When an In atom (bonded to 6 O at 2.13 to 2.40 Å) in InGaZnO4 in the amorphous phase (defect-free, melt-quenched sample 8) is calculated with HSE06 on r2SCAN geometries (remark: such values missed their lab check, which had only other elements; a learned potential made the glass), the C_Q(¹¹⁵In) is 216 MHz.

When an In atom (bonded to 5 O at 2.02 to 2.20 Å) in amorphous In-Ga-Zn oxide (In:Ga:Zn = 2:2:1) (defect-free, quenched sample 6) is calculated with HSE06 on r2SCAN geometries (remark: such values missed their lab check, which had only other elements; a learned potential made the glass), the C_Q(¹¹⁵In) is 136 MHz.

We ran LAK on r2SCAN geometries on an In atom (bonded to 6 O at 2.12 to 2.26 Å) in amorphous multicomponent oxide with In, Ga and Zn cations in a mole ratio of 5:1:6 (defect-free, melt-quenched sample 4) (remark: such values missed their lab check, which had only other elements; a learned potential made the glass) and found that its C_Q(¹¹⁵In) is -166 MHz.

We ran HSE06 on r2SCAN geometries on an In atom (bonded to 6 O; 3.91 Å from the defect) at an O vacancy holding two H (charge 0; as two H on metals; the missing O was bonded to 2 In and 1 Zn; nearest metals In at 2.1 Å, In at 2.1 Å, Zn at 2.2 Å, In at 3.2 Å and Zn at 3.2 Å) in amorphous multicomponent oxide with In, Ga and Zn cations in a mole ratio of 5:1:3 (remark: such values missed their lab check, which had only other elements; a learned potential made the glass) and found that its C_Q(¹¹⁵In) is -240 MHz.

When an In atom (bonded to 6 O; to 5 O without the defect; 3.32 Å from the defect) at interstitial H (charge +1; as a hydroxyl; nearest metals Zn at 2.3 Å, In at 2.6 Å, Ga at 2.7 Å, In at 2.7 Å and In at 2.9 Å) in amorphous multicomponent oxide with In, Ga and Zn cations in a mole ratio of 4:1:1 is calculated with LAK on r2SCAN geometries (remark: such values missed their lab check, which had only other elements; a learned potential made the glass; includes a lasting rearrangement of the glass), the C_Q(¹¹⁵In) is 260 MHz.

We ran r2SCAN on an In atom (bonded to 6 O; 3.11 Å from the defect) at an O vacancy holding two H (charge +2; as one H on metal and a hydroxyl; the missing O was bonded to 2 In, 1 Ga and 1 Zn; nearest metals Ga at 1.8 Å, In at 2.2 Å, Zn at 2.5 Å, In at 2.5 Å and In at 3.6 Å) in amorphous multicomponent oxide with In, Ga and Zn cations in a mole ratio of 2:3:1 (remark: such values missed their lab check, which had only other elements; a learned potential made the glass) and found that its C_Q(¹¹⁵In) is 208 MHz and its η_Q is 0.14.

When an In atom (bonded to 6 O at 2.10 to 2.51 Å) in amorphous multicomponent oxide with In, Ga and Zn cations in a mole ratio of 3:1:1 (defect-free, melt-quenched sample 2) is calculated with r2SCAN with semicore states (remark: such values missed their lab check, which had only other elements; a learned potential made the glass), the C_Q(¹¹⁵In) is -255 MHz.

When an In atom (bonded to 6 O at 2.13 to 2.28 Å) in amorphous multicomponent oxide with In, Ga and Zn cations in a mole ratio of 10:1:1 (defect-free, melt-quenched sample 3) is calculated with HSE06 on r2SCAN geometries (remark: such values missed their lab check, which had only other elements; a learned potential made the glass), the C_Q(¹¹⁵In) is 88 MHz.

When an In atom (bonded to 5 O; to 6 O without the defect; 2.61 Å from the defect) at an O vacancy holding one H (charge -1; as H on metal; the missing O was bonded to 4 In; nearest metals In at 2.1 Å, In at 2.3 Å, In at 2.3 Å, In at 2.6 Å and Ga at 3.1 Å) in amorphous In-Ga mixed oxide with a molar In-to-Ga ratio of 1:1 is calculated with HSE06 on r2SCAN geometries (remark: such values missed their lab check, which had only other elements; a learned potential made the glass; it may ionize in a larger cell; metals trap two of the electrons, and in HSE06 such forms are almost never as stable as charge +1), the C_Q(¹¹⁵In) is -353 MHz.

When an In atom (bonded to 5 O; to 4 O without the defect; 3.98 Å from the defect) at an O vacancy (charge +2; the missing O was bonded to 1 Ga and 3 Zn; nearest metals Ga at 1.8 Å, Zn at 2.0 Å, Zn at 2.2 Å, Zn at 2.7 Å and In at 3.6 Å) in amorphous multicomponent oxide with In, Ga and Zn cations in a mole ratio of 2:1:2 is calculated with HSE06 on r2SCAN geometries (remark: such values missed their lab check, which had only other elements; a learned potential made the glass), the C_Q(¹¹⁵In) is -284 MHz.

We ran LAK on r2SCAN geometries on an In atom (neighbours O at 2.09, 2.14, 2.19, 2.19 and 2.64 Å; H at 1.85 Å; nearest metal In at 3.12 Å; 1.85 Å from the defect) at an O vacancy holding one H (charge +1; as H on metal; the missing O was bonded to 3 In; nearest metals In at 1.6 Å, In at 2.2 Å, In at 2.4 Å, In at 3.1 Å and In at 3.8 Å) in In2O3 in the amorphous phase (remark: such values missed their lab check, which had only other elements; a learned potential made the glass; includes a lasting rearrangement of the glass) and found that its C_Q(¹¹⁵In) is -206 MHz and its η_Q is 0.60.

We ran HSE06 on r2SCAN geometries on an In atom (bonded to 6 O at 2.09 to 2.39 Å) in amorphous In-Zn oxide (In:Zn = 2:1) (defect-free, quenched sample 1) (remark: such values missed their lab check, which had only other elements; a learned potential made the glass) and found that its C_Q(¹¹⁵In) is 274 MHz.